Computed values

With HISS, we obtain for tetragonal Ti₄CoGe₃ (101) [I4/mcm] (thickness t = 6.6 Å) a density of states within about 0.2 eV of the Fermi energy of 0.497 states/eV per atom.
Calculations on the (100) surface of LaAuGaAl2 [Imm2] (4.3 Å film) with r²SCAN+SOC yield a work function φ of 4.13 eV.
With HSE06 hybrid DFT, we obtain for orthorhombic SrZn₂Al₅ (010) [Immm] (thickness t = 7.3 Å) (remark: doubtful: it includes the strain energy of another functional's geometry) an E_surf of 0.88 J/m^2.
With r2SCAN meta-GGA, we obtain for a (101̄0)-oriented slab of Zr₆PdSe₂ (roughly 13 angstroms thick, using the ordered phase's crystallographic axes) a work function φ of 3.62 eV.
With DFT (PBEsol), we obtain for the (001) surface of CoNi4 [I4/m] (3.5 Å film) a work function φ of 5.07 eV.
With r²SCAN+rVV10, we obtain for the (110) surface of MoNiAu2 [P4mm] (7.8 Å film) a work function φ of 4.85 eV.
Calculations on Ga11GeSe6S6 [P31m] (close pair) with GW (G0W0@r²SCAN) yield a computed maximum gap around the Fermi energy of 1.256 eV and a computed ε(lowest unoccupied) − ε(highest occupied) of 1.256 eV.
With r2SCAN meta-GGA, we obtain for a neutral vacant magnesium site (VMg) in tetragonal MgPt₂Ni [P4/mmm] (32 atoms per supercell) a density of states within about 0.4 eV of the Fermi energy of 0.674 states/eV per atom, a spin polarization near the Fermi level of -37.58 % and a maximum atom-resolved spin moment of 0.928 Bohr magnetons.
With r2SCAN meta-GGA, we obtain for a neutral B interstitial in Sc2Rh5P2 [P4/mmm] (36-atom cell) a largest displacement of a host atom of 0.305 Å.
Calculations on hexagonal HfAuIn (112̄0) [P6̄m2] (thickness t = 4.7 Å) with BEEF-vdW (remark: doubtful: it includes the strain energy of another functional's geometry) yield an E_surf of 0.95 J/m^2.
With SevenNet-l3i5 (machine-learned potential), we obtain for tetragonal TmAu₂ [I4/mmm] a ΔEf of -0.89 eV per atom.
With DFT (PBEsol), we obtain for trigonal Sn₂GeSi₅ [P3m1] a computed ε(lowest unoccupied) − ε(highest occupied) of 0.000 eV.
With WC, we obtain for an antimony-on-rhodium substitution (Sb_Rh) in L12 VRh₃ (1 in every 24 substituted) (remark: doubtful: it includes the strain energy of another functional's geometry) a substitutional energy of 0.48 eV.
Calculations on neutral antisite palladium on the zirconium sublattice (PdZr) in orthorhombic ZrPdSb [Pnma] (pure-element reservoirs, 24-atom supercell) with r2SCAN meta-GGA yield an E_form of 1.24 eV.
With PET-OMAD-S (machine-learned potential), we obtain for a tin-on-indium substitution (SnIn) (site 1 of 2) in triclinic In₂Al₄N₃P₃ [P1] (1 in every 4 substituted) a substitutional energy of 0.16 eV.
Calculations on a tantalum-on-lithium substitution (TaLi) (site 2 of 2) in hexagonal LiO (1 in every 16 substituted) with MACE-MPA-0 (machine-learned potential) yield a substitutional energy of -7.38 eV.
With HSE12s, we obtain for a (0001)-oriented slab of CrAl₃ (about 9 Å thick, with zinc in place of the outermost aluminum) (remark: doubtful) a work function φ of 4.28 eV.
Calculations on rhombohedral Cr₂Pd₂C (101̄1) [R3̄m] (thickness t = 9.6 Å) with MACE-MPA-0 (machine-learned potential) yield an E_surf of 1.82 J/m^2.
Calculations on a carbon-on-nitrogen substitution (CN) (next to 1 Al) in trigonal In₃AlN₃P [P3m1] (1 in every 12 substituted) with DFT (PBEsol) yield a substitutional energy of 2.37 eV.
With Stillinger-Weber (force field), we obtain for ZnCdHg6S4Te2Se2 [Cm] a G_VRH of 21.74 GPa, a VRH Young's modulus of 58.02 GPa, a highest zone-center phonon frequency of the computed cell of 391.0 cm^-1, a formation energy referenced to the Imm2 phases of CdHg₃S₂TeSe and ZnHg₃S₂TeSe of 1.079 meV/atom, a Voigt-Reuss-Hill Poisson ratio ν_VRH of 0.334 and a longitudinal wave speed cL in a polycrystal of 3.443 km s⁻¹.
With HISS+SOC, we obtain for hexagonal RbZnP (112̄0) [P6̄m2] (thickness t = 12.2 Å) a VBM depth below vacuum of 3.96 eV.
With r2SCAN meta-GGA, we obtain for a neutral Ta-on-Rh antisite (next to 4 Rh, 4 Ta and 4 Ti) in Ti2TaRh3 [P4/mmm] (24-atom cell) an average displacement of first-nearest-neighbor atoms away from the defect site of 0.015 Å and a largest displacement of a host atom of 0.157 Å.
Calculations on a sodium-on-calcium substitution (NaCa) in tetragonal CaCl₂ (1 in every 8 substituted) with vdW-DF (remark: doubtful: the cells may differ in a second way, such as a distortion that only some of them made, so their differences needn't come from the stated change) yield a substitutional energy of 4.58 eV.
Calculations on a nickel-on-cobalt substitution (NiCo) in orthorhombic Sc₃CoAl₅ [Amm2] (1 in every 4 substituted) with AM05 yield a density of states within about 0.4 eV of the Fermi energy of 0.512 states/eV per atom.
Calculations on a tin-on-antimony substitution (SnSb) in orthorhombic In₃GaAs₂Sb₂ [Pmm2] (1 in every 8 substituted) with r2SCAN meta-GGA (remark: doubtful) yield a substitutional energy of 0.96 eV.
With r2SCAN meta-GGA, we obtain for hexagonal Nb₂V₃Fe (101̄0) [P6₃/mmc] (thickness t = 4.3 Å) a ⟨dNN⟩ of 2.383 Å, a film thickness t from the outermost nuclear positions of 2.330 Å and a shortest interatomic distance d_min of 2.241 Å.
With HSE06 hybrid DFT, we obtain for hexagonal Ti₄C₂AsSe [P6̄m2] a density of states within about 0.4 eV of the Fermi energy of 0.333 states/eV per atom.
With r2SCAN meta-GGA, we obtain for monoclinic Ag₉PdCu₆ [C2/m] (two widely spaced dopants) a binding energy Eb of the defect pair (negative for attraction) of -0.005 eV.
With DFT (PBEsol), we obtain for neutral antisite scandium on the yttrium sublattice (ScY) (site 2 of 4) in tetragonal Y₅Sc₃ [P4mm] (32-atom supercell, Y-rich conditions) an E_form of -0.07 eV.
Calculations on orthorhombic Ga₃BNP₃ [Amm2] with AK13 yield a computed maximum gap around the Fermi energy of 0.742 eV and a computed ε(lowest unoccupied) − ε(highest occupied) of 0.742 eV.
With r²SCAN+SOC, we obtain for a neutral vacant tantalum site (VTa) in cubic Ta₂NbRu [Fm3̄m] (pure-element reservoirs, 32-atom supercell) an E_form of 3.99 eV.
With MACE-MPA-0 (machine-learned potential), we obtain for orthorhombic V₃RhPt₄ [Amm2] an atomic volume of 14.4 Å^3/atom.